compound & space group & system & method & remark & electron affinity [eV] \\
\hline
TcSrO$_{3}$(100) surface & C2/m & 12.2 Å slab & r2SCAN+D3(BJ)-ATM & - & 3.0 \\
SnMgK$_{2}$Te$_{4}$(100) surface & I$\bar{4}$2m & 17.1 Å slab & revTPSS & - & 4.2 \\
Mo$_{3}$S$_{2}$Se$_{4}$ & Cm & 2D sheet, 2L & r2SCAN+D3(BJ) & doubtful & 3.9 \\
ordered SnSe$_{0.25}$Te$_{0.75}$(110) surface & P2/c & 11.1 Å slab & HISS & - & 3.6 \\
Be$_{2}$SrPAs(100) surface & I4mm & 5.6 Å slab & DFT-HSE06 & doubtful: the cells may differ in a second way, such as a distortion that only some of them made, so their differences needn't come from the stated change & 3.8 \\
GaZnNO(010) surface & Pmc2$_{1}$ & 16.7 Å slab & HLE17 & - & 5.1 \\
BaTaRhO6 & P312 & (11-20) surface, 5.3 Å film & DFT-HSE06 & - & 5.1 \\
CuYMgP$_{2}$(11$\bar{2}$0) surface & P3m1 & 16.0 Å slab & rVV10 & - & 3.5 \\
ordered Hf$_{0.5}$Ti$_{0.5}$Se$_{2}$(110) surface & Imma & 10.3 Å slab & DFT-r2SCAN & - & 5.3 \\
Zr$_{2}$HfS$_{3}$Se$_{3}$ & - & neutral sulfur-site vacancy (next to 1 Hf and 2 Zr) in a sheet, periodic cell with 27 atoms & DFT-HSE06 & - & 4.7 \\
SnCu$_{2}$Te$_{3}$(010) surface & Imm2 & 6.4 Å slab & WC & - & 4.6 \\
BSe & R$\bar{3}$m & 2D sheet, 2L & r2SCAN+rVV10 & - & 2.8 \\
CdAs$_{2}$(100) surface & Pna2$_{1}$ & 10.3 Å slab & mBEEF & - & 3.5 \\
SrAuAs & I41md & (110) surface, 7.7 Å film & HLE17 & - & 4.0 \\
Sn$_{2}$ZrS$_{4}$Se$_{2}$ & C2/m & 2D sheet, 2L & BEEF-vdW & - & 5.8 \\
Ra$_{2}$GeO$_{4}$(001) surface & I4/mmm & 13.3 Å slab & DFT-PBEsol & - & 1.0 \\
AgYSrSe$_{3}$(100) surface & P2$_{1}$/m & 8.0 Å slab & DFT-r2SCAN & - & 4.1 \\
PtSe$_{2}$Br$_{2}$ & C2/m & 2D sheet, 2L & HLE17 & - & 7.0 \\
Si2CGe & Fmm2 & (110) surface, 4.9 Å film & DFT-PBEsol & - & 4.6 \\
NiMnF$_{6}$(11$\bar{2}$0) surface & R$\bar{3}$ & 12.4 Å slab & HISS & - & 9.0 \\
SnGe$_{2}$(110) surface & Imma & d$_{slab}$ = 11.9 Å, hydrogen termination & DFT-HSE06 & - & 3.5 \\
K$_{2}$RbH$_{2}$F(110) surface & I4/mmm & 5.6 Å slab & DFT-HSE06 & - & 0.6 \\
LiC$_{2}$HO$_{2}$(010) surface & P$\bar{1}$ & 4.7 Å slab & SCAN & - & 3.0 \\
Ga5PAs3Sb & Imm2 & (010) surface, 8.1 Å film & SCAN+rVV10 & - & 4.0 \\